Co1 Cr1 Ta2 (#139) by PBEsol → magnetic moment 0.26 μB per atom
F3 K1 Li2 (#71) by HSE06 (remark: without LO-TO splitting) → highest Γ-point phonon frequency 472 cm-1